Crystal; Space group; System; Functional; Remark; Shortest Rh-Rh distance (among the unstrained crystal's neighbours, at the first peak of stress) [Å]; Longest Rh-Rh distance (among the unstrained crystal's neighbours, at the first peak of stress) [Å]
Rh; #225; compressive loading in the [110] direction, uniaxial stress state; r²SCAN; past the first instability in r2SCAN; 2.22; 2.81